Simulation summary

baddeleyite-type HfO2, C_i, most stable configuration of each charge state
functional: DD-r2SCAN
remark: the supercell may bias an open shell's anisotropy; not checked against measurements
sensitivity of the defect formation energy to biaxial tensile strain in the (001) plane, charge state +1, electron chemical potential at the VBM: -117 meV/%
strain derivative of the defect formation energy under uniaxial tension along [100], charge state +1, Fermi level at the VBM: -9 meV/%

low quartz (SiO2), F_O-F_O, most stable configuration of each charge state
functional: DFT-HSE06
remark: the pair may not be bound; not checked against measurements
sensitivity of the defect formation energy to biaxial tensile strain in the (001) plane, charge state -2, electron chemical potential at the VBM: 50 meV/%
rate of change of the formation energy with uniaxial-stress tensile strain along [100], q = -2, Fermi energy at the valence band edge, lowest value over orientations: -29 meV/%
formation energy change per unit tensile strain under [100] uniaxial stress, highest value over orientations, q = -2, E_F at the valence band maximum: 88 meV/%

monoclinic indium gallium zinc oxide InGaZnO4 in P2/m, no. 10, F_i-W_In, ordered cation distribution, stable (not metastable) configuration for each charge state
functional: DD-r2SCAN
remark: the supercell may bias an open shell's anisotropy; not checked against measurements
sensitivity of the defect formation energy to biaxial tensile strain in the (001) plane, charge state +1, electron chemical potential at the VBM: 13 meV/%
strain derivative of the defect formation energy under uniaxial tension along [100], charge state +1, Fermi level at the VBM: -12 meV/%

β-Si3N4, Si_N, most stable configuration of each charge state
functional: DFT-r2SCAN
remark: the supercell may bias an open shell's anisotropy; not checked against measurements
sensitivity of the defect formation energy to biaxial tensile strain in the (001) plane, charge state +2, electron chemical potential at the VBM: -632 meV/%
rate of change of the formation energy with uniaxial-stress tensile strain along [100], q = +2, Fermi energy at the valence band edge, lowest value over orientations: -229 meV/%
formation energy change per unit tensile strain under [100] uniaxial stress, highest value over orientations, q = +2, E_F at the valence band maximum: -146 meV/%

β-Ga2O3 in C2/m, no. 12, Re_Ga, most stable configuration of each charge state
functional: DFT-HSE06
remark: the supercell may bias an open shell's anisotropy; not checked against measurements
sensitivity of the defect formation energy to biaxial tensile strain in the (001) plane, charge state +3, electron chemical potential at the VBM: -76 meV/%
strain derivative of the defect formation energy under uniaxial tension along [100], charge state +3, Fermi level at the VBM: 32 meV/%

alpha-Al2O3 in R-3c, C on Al's site next to C on Al's site, in its lowest form at each charge
functional: DFT-HSE06
remark: the supercell may bias an open shell's anisotropy; not checked against measurements
sensitivity of the defect formation energy to biaxial tensile strain in the (001) plane, charge state +3, electron chemical potential at the VBM: 329 meV/%
rate of change of the formation energy with uniaxial-stress tensile strain along [100], q = +3, Fermi energy at the valence band edge, lowest value over orientations: 78 meV/%
formation energy change per unit tensile strain under [100] uniaxial stress, highest value over orientations, q = +3, E_F at the valence band maximum: 143 meV/%